Formula, Space group, System, measured, Functional, Result
Rh2O3(II)-type Fe2O3, -, "gap: HSE06, wavelength: 193, thickness: 500", "Fe2O3 (hematite, R-3c): refractive index = 2.9, size of the birefringence = 0.28 (at 589 nm, uniaxial negative)", "an independent-particle absorption spectrum (r2SCAN+U, shifted to HSE06's gap)", calculated energy of the absorption threshold above the fundamental gap 0.11 eV; real refractive index (193 nm) 1.95; 193 nm birefringence 0.146
tetragonal Ti2Co2SnTe, "P-4m2, No. 115", temperature: 300, -, Boltzmann equation in r2SCAN+rVV10, "r²SCAN+rVV10 κ_l,avg at T = 300 K 20.5 W/m·K; worst-direction phonon thermal conductivity k_ph at 300 K (Boltzmann transport, r2SCAN) 19.40 W/m·K; κ_L,max/κ_L,min at 300 K (r2SCAN, BTE) 1.08; mean relative phonon linewidth at 300 K (BTE, r2SCAN) 0.42 %; Wigner coherence term as a fraction of the total lattice thermal conductivity at 300 K (r2SCAN, Boltzmann transport) 0.52 %"
orthorhombic Mn3Fe(012) slab, "Pmmm, No. 47", -, -, r2SCAN, work function 4.46 eV
tetragonal B5CN4, "I-4, No. 82", -, -, r2SCAN, volume per atom 6.1 Å³ per atom
cubic LaMgMnH6, "F-43m, No. 216", -, -, HSE06, calculated band gap 3.32 eV
trigonal InGe2O6(10-11) slab, "P-31m, No. 162", -, -, r2SCAN+rVV10, ionization potential 7.80 eV
cubic Nb6InSb(201) slab, "Pm-3, No. 200", -, -, r2SCAN, surface energy per unit area 1.99 J m-2
rhombohedral Pt5Te6, "R-3m, No. 166", -, -, r2SCAN+D4, volume per atom 23.6 Å³ per atom
rhombohedral CaGeTe2, "R-3m, No. 166", -, -, "Boltzmann transport with scattering in proportion to the density of states (r2SCAN's bands fitted to HSE06's, with spin-orbit coupling)", "n-type Seebeck coefficient S (n = 10²¹ cm⁻³, T = 600 K, τ⁻¹ ∝ DOS) -38 μV K⁻¹; Seebeck coefficient α with DOS-proportional scattering at a p-type doping level of 10²¹ cm⁻³ and 600 K 71 μV K⁻¹"
YInSe2, R-3m, "temperature: 600, bands: hse06, carriers: holes, doping: 19", -, "strained cells' levels (r2SCAN, without spin-orbit coupling)", hole deformation potential Ξ_h 4.1 eV
orthorhombic ScHf2N3, "Immm, No. 71", -, -, PBEsol, theoretical density 10.90 g/cm^3; energy above the lowest-energy combination of other phases -4 meV/atom; density of states at the Fermi level 0.25 per eV per atom
tetragonal Zn2NF, "I-42d, No. 122", temperature: 300, -, "Boltzmann equation in PET-MAD, on a structure that the potential relaxed and DFT didn't", "mode-averaged relative phonon linewidth ⟨Γ/ω⟩ (MLFF + BTE, 300 K) 23.40 %"
Mn2CoNi4Cu, I4/mmm, -, -, r2SCAN, theoretical density 8.49 g/cm^3; energy above the lowest-energy combination of other phases 61 meV/atom; atomization energy per atom 4.33 eV/atom; density of states at the Fermi level 0.66 per eV per atom
monoclinic Ag2CdNiO4, "P2/c, No. 13", -, -, r2SCAN+U, volume per atom 12.9 Å³ per atom
trigonal KZnGa3P4, "P3m1, No. 156", -, -, r2SCAN, bulk modulus B_0 62 GPa
Ti3Sn2O10, Cmm2, -, -, HSE06, high-frequency relative permittivity 5.02; frequency of the lowest Γ-point optical mode -78 cm^-1; frequency of the highest optical mode at the Γ point (LO–TO splitting included) 809 cm^-1